First-principles data

## RuIr₂O₇ (Immm)
r²SCAN+rVV10 results
density ρ: 8.67 g/cm³
energy relative to competing phases: 93 meV atom⁻¹
energy of cohesion: 5.07 eV per atom
density of states at the Fermi level: 0.35 per eV per atom

## Zr6MnRu3Zn2O2 (R-3m), (02-21) surface
r2SCAN meta-GGA results
γ_surf: 2.0 J/m2

## TiGe2O6 (Pnnm)
r²SCAN+U results
bulk elastic modulus: 245 GPa

## LiAlO₂ (I-42d)
HSE06 hybrid DFT results
computed direct gap Eg^dir: 7.18 eV

## rhombohedral Bi2Te3 (R-3m), start: HSE06
G0W0 from HSE06 with spin-orbit coupling results
G0W0 class margin: 0.45 eV
signed inversion gap at the G0W0 level (negative when bands are inverted): -0.45 eV
persistent inversion energy in the single-shot GW approximation: -0.45 eV

## Ho2CrO5 (C2/c)
a search for other structures (r²SCAN+U, from learned potentials' guesses) results
energy of the lowest competing structure found in a search relative to this crystal: -10 meV atom⁻¹

## As₄Te₄ (P2₁/c), (11-1)-oriented surface
r²SCAN+rVV10 results
γ_surf: 0.2 J/m2

## Cu₃ZnBeO₅ (Cm)
r²SCAN+U results
bulk elastic modulus: 148 GPa

## Ge3WN4 (P63/mmc)
r2SCAN meta-GGA results
density ρ: 6.47 g/cm³
energy relative to competing phases: 107 meV atom⁻¹
energy of cohesion: 5.00 eV per atom
density of states at the Fermi level: 0.08 per eV per atom

## Ti₃Mo₁₃ (Amm2), (120)-oriented surface
r2SCAN meta-GGA results
γ_surf: 3.1 J/m2

## NbVC₂ (R-3m)
r2SCAN meta-GGA results
average volume per atom: 10 Å³/atom

## Mn₂VTe₅ (Pbca)
r²SCAN+rVV10 results
average volume per atom: 27 Å³/atom

## TiW₂O₇ (P1)
r²SCAN+U+rVV10 results
density ρ: 6.71 g/cm³
energy relative to competing phases: 68 meV atom⁻¹

## NiGa₃O₃ (Cm)
r2SCAN meta-GGA results
average volume per atom: 11 Å³/atom

## InAlTeS (P3m1)
HSE06 hybrid DFT results
computed energy gap: 0.0 eV

## Sr2Y2S5 (P21/m)
r2SCAN meta-GGA results
density ρ: 3.68 g/cm³
energy of cohesion: 5.37 eV per atom

## ZrFe₄Si₂ (P4₂/mnm), spin-paired calculation
r2SCAN meta-GGA results
formation energy per atom: -0.2 eV per atom

## Cr₂HfGeSe₆ (Fdd2)
r2SCAN meta-GGA results
magnetization M: 0.6 μ_B/atom

## YMnInO₅ (Cm)
r²SCAN+U results
remark: the magnetic order is undecided
magnetization M: 0.4 μ_B/atom

## CaMg₃VO₅ (R3m)
r²SCAN+U results
shear modulus: 109 GPa
Young's modulus E: 264 GPa

## Bi2GeTe4 (R-3m)
r²SCAN+rVV10 results
density ρ: 7.31 g/cm³
energy relative to competing phases: 22 meV atom⁻¹
energy of cohesion: 2.93 eV per atom
experiment: density 7.512 g/cm³ (trigonal, X-ray density)

## VCr₃Ru₄Pt₃Be₃ (P4mm)
r2SCAN meta-GGA results
formation energy per atom: -0.4 eV per atom

## V₃MoAl₂C₂ (P6₃/mmc)
r2SCAN meta-GGA results
formation energy per atom: -0.5 eV per atom

## ScAg₃Sb₂ (P4mm)
r²SCAN+rVV10 results
formation energy per atom: -0.3 eV per atom

## ZnMo2O7 (P-1)
r2SCAN meta-GGA results
density ρ: 4.78 g/cm³
energy relative to competing phases: 81 meV atom⁻¹
energy of cohesion: 5.20 eV per atom

## RbFe₃V₂O₁₀ (R3)
r²SCAN+U results
bulk elastic modulus: 75 GPa

## SrGe₂O₄ (P-1)
r2SCAN meta-GGA results
density ρ: 4.59 g/cm³
energy of cohesion: 5.13 eV per atom

## Cs₄NaPb(N₃)S₃ (P1)
r2SCAN meta-GGA results
magnetization M: 0.0 μ_B/atom

## MnFePd₂ (Cmmm)
r2SCAN meta-GGA results
formation energy per atom: -0.3 eV per atom

## HfNi₄As₄ (P2₁/m)
r²SCAN+rVV10 results
average volume per atom: 15 Å³/atom

## Nb2N3 (Immm)
r2SCAN meta-GGA results
density ρ: 6.28 g/cm³
energy relative to competing phases: 28 meV atom⁻¹
energy of cohesion: 6.56 eV per atom
density of states at the Fermi level: 0.26 per eV per atom

## RuV₂O₅ (C2/c)
HSE06 hybrid DFT results
magnetization M: 0.2 μ_B/atom